{"formula": "Ba₂TiSnO₆", "sg": "No. 123", "case": "(001) in-plane biaxial strain of -1.5%", "xc": "PBEsol", "calculated band gap [eV]": 1.85}
{"formula": "Ga₈TeSe₇", "sg": "No. 156", "case": "under biaxial strain of -2.4% in the (0001) plane, other dimensions fixed", "xc": "optB88-vdW", "calculated band gap [eV]": 0.33}